Calculations on orthorhombic Al₆Pd₄NbHf₅ (space group Amm2) with HSE06 (remark: doubtful: the cell and its end members may not have kept one structure) yield an alloy formation enthalpy from the P-62m parent compounds Hf₃Pd₂Al₃ and Nb₃Pd₂Al₃ of 5.708 meV/atom.